First-principles data

- CuSiAsS [R3m]: PBEsol lowest optical phonon at the zone centre (negative if imaginary) 70.96 cm⁻¹, lattice thermal conductivity across the c axis at 300 K 19.21 W/(m K)